r2SCAN run on Ba3RhSe5 (P63/mcm) finished: Se p contribution to the DOS at the Fermi level = 89 %
r²SCAN+rVV10 run on Tl3PaSe4 (P2/c) finished: V/N = 31.1 Å³ per atom
r²SCAN+rVV10 run on V2Ni3O8 (R-3m, rhombohedral) finished: magnetic moment = 0.15 μB/atom
r2SCAN run on ordered Sn0.6Ge0.4O2 (P4_2/mnm, tetragonal) finished: V/N = 10.9 Å³ per atom
r2SCAN run on La3S3Cl (R3c, rhombohedral) finished: magnetic moment = 0.00 μB/atom
r2SCAN run on CuGdLi8 (P4/mmm, tetragonal) finished: mass per unit volume = 2.22 g/cc, energy relative to the most stable decomposition products = 52 meV atom⁻¹, crystal binding energy relative to isolated atoms = 2.04 eV atom⁻¹, D(E_F) = 0.48 per eV per atom
r²SCAN+U run on TcMnF6 (R-3, rhombohedral) finished: calculated band gap = 2.72 eV
PBE run on AgCrP2Se6 (C2) finished: mass per unit volume = 4.26 g/cc, energy relative to the most stable decomposition products = -37 meV atom⁻¹, crystal binding energy relative to isolated atoms = 3.18 eV atom⁻¹